Task: estimate the HSE06 on r²SCAN geometries result for a Ga atom (bonded to 4 O; to 5 O without the defect; 3.12 Å from the defect) at an O vacancy (charge +2; the missing O was bonded to 1 In, 1 Ga and 1 Zn; nearest metals Zn at 2.1 Å, In at 2.5 Å, Ga at 3.0 Å, Ga at 3.1 Å and Ga at 3.5 Å) in a-InGaZnO4 (cooling rate 270 K/ps) (remark: such values missed their lab check; a learned potential made the glass; the sign means little, as η is near 1).
Answer: quadrupole coupling C_Q of ⁷¹Ga -20.4 MHz

Q: What does DFT (r2SCAN) give for a Ga atom (bonded to 5 O at 1.85 to 2.16 Å) in a-In-Ga-O (cation ratio In:Ga = 1:2) (quenched, defect-free, sample ID 1) (remark: such values missed their lab check; a learned potential made the glass; the sign means little, as η is near 1)?
A: The quadrupole coupling C_Q of ⁷¹Ga is -14.6 MHz and the field-gradient asymmetry η is 0.90.

Task: estimate the DFT (r2SCAN) result for a Ga atom (bonded to 4 O; 2.51 Å from the defect) at interstitial H (charge +1; as a hydroxyl; nearest metals Zn at 2.5 Å, Ga at 2.5 Å, In at 2.6 Å, In at 2.8 Å and In at 2.9 Å) in amorphous 3:1:2 indium-gallium-zinc oxide (remark: such values missed their lab check; a learned potential made the glass; the sign means little, as η is near 1).
Answer: quadrupole coupling C_Q of ⁷¹Ga 7.9 MHz and field-gradient asymmetry η 0.91

Task: estimate the HSE06 on r²SCAN geometries result for a Ga atom (bonded to 5 O at 1.87 to 1.97 Å) in a-Ga-Zn-O (cation ratio Ga:Zn = 5:1) (quenched, defect-free, sample ID 1) (remark: such values missed their lab check; a learned potential made the glass).
Answer: quadrupole coupling C_Q of ⁷¹Ga -7.1 MHz

Task: estimate the HSE06 on r²SCAN geometries result for a Ga atom (bonded to 5 O; 2.69 Å from the defect) at interstitial H (charge -1; as H on metal; nearest metals Zn at 1.6 Å, Ga at 2.6 Å, Ga at 2.7 Å, Ga at 3.1 Å and Ga at 3.1 Å) in amorphous 2:3:1 indium-gallium-zinc oxide (remark: such values missed their lab check; a learned potential made the glass; usually not the lowest form at this charge).
Answer: quadrupole coupling C_Q of ⁷¹Ga -18.1 MHz

Task: estimate the HSE06 on r²SCAN geometries result for a Ga atom (bonded to 5 O at 1.84 to 2.20 Å) in amorphous 2:1:1 indium-gallium-zinc oxide (quenched, defect-free, sample ID 6) (remark: such values missed their lab check; a learned potential made the glass).
Answer: quadrupole coupling C_Q of ⁷¹Ga -8.4 MHz

Q: What does DFT (r2SCAN) give for a Ga atom (bonded to 4 O; 2.39 Å from the defect) at interstitial H (charge -1; as a hydroxyl; nearest metals Ga at 2.4 Å, Ga at 2.5 Å, Ga at 2.5 Å, Ga at 2.7 Å and In at 3.3 Å) in amorphous In-Ga-Zn oxide (In:Ga:Zn = 1:3:2) (remark: such values missed their lab check; a learned potential made the glass; it may ionize in a larger cell; metals trap two of the electrons, and in HSE06 such forms are almost never as stable as charge +1; the sign means little, as η is near 1)?
A: The quadrupole coupling C_Q of ⁷¹Ga is 15.8 MHz and the field-gradient asymmetry η is 0.98.

Q: What does DFT (r2SCAN) give for a Ga atom (bonded to 4 O at 1.83 to 1.89 Å) (the lower in coupling of 2 such) in amorphous Ga2O3 (a-Ga2O3) (quenched, defect-free, sample ID 2) (remark: such values missed their lab check; a learned potential made the glass)?
A: The quadrupole coupling C_Q of ⁷¹Ga is 11.7 MHz and the field-gradient asymmetry η is 0.87.

Task: estimate the DFT (r2SCAN) result for a Ga atom (bonded to 4 O; 2.59 Å from the defect) at an O vacancy holding two H (charge +2; as one H on metal and a hydroxyl; the missing O was bonded to 1 In, 1 Ga and 2 Zn; nearest metals In at 2.0 Å, Zn at 2.2 Å, Zn at 2.4 Å, Ga at 2.6 Å and Zn at 3.5 Å) in amorphous 1:1:2 indium-gallium-zinc oxide (remark: such values missed their lab check; a learned potential made the glass; includes a lasting rearrangement of the glass).
Answer: quadrupole coupling C_Q of ⁷¹Ga 24.6 MHz and field-gradient asymmetry η 0.43

Q: What does HSE06 on r²SCAN geometries give for a Ga atom (bonded to 4 O; 3.81 Å from the defect) at an O vacancy holding one H (charge +1; as H on metal; the missing O was bonded to 2 In and 1 Ga; nearest metals In at 1.8 Å, In at 2.0 Å, Ga at 2.8 Å, In at 3.6 Å and Ga at 3.7 Å) in a-In-Ga-O (cation ratio In:Ga = 1:1) (remark: such values missed their lab check; a learned potential made the glass; includes a lasting rearrangement of the glass)?
A: The quadrupole coupling C_Q of ⁷¹Ga is -11.2 MHz.

Q: What does DFT (r2SCAN) give for a Ga atom (bonded to 4 O; 2.57 Å from the defect) at an O vacancy holding two H (charge +2; as one H on metal and a hydroxyl; the missing O was bonded to 3 In; nearest metals In at 2.0 Å, In at 2.3 Å, In at 2.6 Å, In at 2.9 Å and In at 3.3 Å) in amorphous 5:1:6 indium-gallium-zinc oxide (remark: such values missed their lab check; a learned potential made the glass)?
A: The quadrupole coupling C_Q of ⁷¹Ga is 21.5 MHz and the field-gradient asymmetry η is 0.67.

Q: What does LAK on r²SCAN geometries give for a Ga atom (bonded to 5 O; 3.89 Å from the defect) at an O vacancy holding one H (charge -1; as H on metal; the missing O was bonded to 3 Ga; nearest metals Ga at 1.9 Å, Ga at 1.9 Å, Ga at 2.3 Å, Zn at 3.2 Å and Ga at 3.3 Å) in a-Ga-Zn-O (cation ratio Ga:Zn = 2:1) (remark: such values missed their lab check; a learned potential made the glass; metals trap two of the electrons, and in HSE06 such forms are almost never as stable as charge +1)?
A: The quadrupole coupling C_Q of ⁷¹Ga is -17.6 MHz.

Task: estimate the DFT (r2SCAN) result for a Ga atom (bonded to 5 O; 2.92 Å from the defect) at interstitial H (charge +1; as a hydroxyl; nearest metals In at 2.3 Å, Ga at 2.6 Å, In at 2.6 Å, In at 2.7 Å and Ga at 2.9 Å) in amorphous In-Ga-Zn oxide (In:Ga:Zn = 2:2:1) (remark: such values missed their lab check; a learned potential made the glass).
Answer: quadrupole coupling C_Q of ⁷¹Ga 12.9 MHz and field-gradient asymmetry η 0.38

Task: estimate the LAK on r²SCAN geometries result for a Ga atom (bonded to 4 O at 1.81 to 1.90 Å) in amorphous 1:3:6 indium-gallium-zinc oxide (quenched, defect-free, sample ID 4) (remark: such values missed their lab check; a learned potential made the glass).
Answer: quadrupole coupling C_Q of ⁷¹Ga -14.4 MHz

Q: What does DFT (r2SCAN) give for a Ga atom (bonded to 4 O at 1.81 to 1.89 Å) in amorphous 1:2:1 indium-gallium-zinc oxide (quenched, defect-free, sample ID 1) (remark: such values missed their lab check; a learned potential made the glass)?
A: The quadrupole coupling C_Q of ⁷¹Ga is 21.9 MHz and the field-gradient asymmetry η is 0.47.

Task: estimate the LAK on r²SCAN geometries result for a Ga atom (bonded to 4 O; 2.63 Å from the defect) at interstitial H (charge +1; as a hydroxyl; nearest metals Ga at 2.3 Å, Zn at 2.3 Å, Ga at 2.4 Å, Ga at 2.6 Å and Zn at 2.8 Å) in a-Ga-Zn-O (cation ratio Ga:Zn = 1:1) (remark: such values missed their lab check; a learned potential made the glass).
Answer: quadrupole coupling C_Q of ⁷¹Ga -16.7 MHz

Q: What does LAK on r²SCAN geometries give for a Ga atom (bonded to 6 O; to 4 O without the defect; 2.32 Å from the defect) at interstitial H (charge -1; as a hydroxyl; nearest metals Ga at 2.3 Å, In at 2.5 Å, In at 2.5 Å, In at 2.8 Å and Ga at 2.9 Å) in amorphous 3:1:1 indium-gallium-zinc oxide (remark: such values missed their lab check; a learned potential made the glass; it may ionize in a larger cell; metals trap two of the electrons, and in HSE06 such forms are almost never as stable as charge +1; includes a lasting rearrangement of the glass)?
A: The quadrupole coupling C_Q of ⁷¹Ga is -11.8 MHz.

Q: What does HSE06 on r²SCAN geometries give for a Ga atom (bonded to 4 O; 3.13 Å from the defect) at an O vacancy holding one H (charge +1; as H on metal; the missing O was bonded to 2 In and 2 Zn; nearest metals Zn at 1.7 Å, In at 2.5 Å, In at 2.7 Å, Zn at 2.8 Å and Ga at 3.1 Å) in amorphous 5:1:3 indium-gallium-zinc oxide (remark: such values missed their lab check; a learned potential made the glass; includes a lasting rearrangement of the glass)?
A: The quadrupole coupling C_Q of ⁷¹Ga is 12.2 MHz.

Q: What does HSE06 on r²SCAN geometries give for a Ga atom (bonded to 5 O; 3.62 Å from the defect) at an O vacancy (charge +2; the missing O was bonded to 2 In and 1 Ga; nearest metals Ga at 2.2 Å, In at 2.5 Å, In at 2.6 Å, Ga at 3.1 Å and In at 3.4 Å) in amorphous 1:4:1 indium-gallium-zinc oxide (remark: such values missed their lab check; a learned potential made the glass)?
A: The quadrupole coupling C_Q of ⁷¹Ga is 22.8 MHz.

Q: What does DFT (r2SCAN) give for a Ga atom (bonded to 4 O; 2.69 Å from the defect) at an O vacancy holding one H (charge +1; as H on metal; the missing O was bonded to 1 In and 2 Ga; nearest metals Ga at 1.8 Å, In at 2.3 Å, Ga at 2.7 Å, In at 3.6 Å and In at 3.6 Å) in amorphous In-Ga-Zn oxide (In:Ga:Zn = 4:1:1) (remark: such values missed their lab check; a learned potential made the glass)?
A: The quadrupole coupling C_Q of ⁷¹Ga is 30.0 MHz and the field-gradient asymmetry η is 0.73.

Task: estimate the LAK on r²SCAN geometries result for a Ga atom (bonded to 4 O at 1.83 to 1.86 Å) in a-In-Ga-O (cation ratio In:Ga = 2:1) (quenched, defect-free, sample ID 2) (remark: such values missed their lab check; a learned potential made the glass).
Answer: quadrupole coupling C_Q of ⁷¹Ga -11.8 MHz

Task: estimate the HSE06 on r²SCAN geometries result for a Ga atom (bonded to 4 O at 1.83 to 1.87 Å) in amorphous In-Ga-Zn oxide (In:Ga:Zn = 1:1:4) (defect-free, quenched sample 2) (remark: such values missed their lab check; a learned potential made the glass).
Answer: quadrupole coupling C_Q of ⁷¹Ga 15.3 MHz